Calculated properties

| Crystal | Case | Functional | Remark | BE(Mo 3d5/2) relative to the Fermi edge with single-line experimental calibration [eV] | Mo 3d5/2 binding energy shift relative to the substrate peak [eV] | Mo 3d5/2 initial-state shift vs. the substrate line [eV] | Final-state (screening) contribution to the Mo 3d5/2 binding energy shift from the substrate line [eV] |
|---|---|---|---|---|---|---|---|
| pristine molybdenum (110) substrate | surface Mo atom (bonded to 10 Mo, and to N of the adsorbate; 0.1 Å above the adsorbate-free surface's top heavy atom) beside intact adsorbed NMe3, coverage 0.89 per nm² | r2SCAN ΔSCF on r2SCAN+rVV10 geometries | its lab check passed, but had no case like this | 227.82 | -0.07 | 0.08 | -0.15 |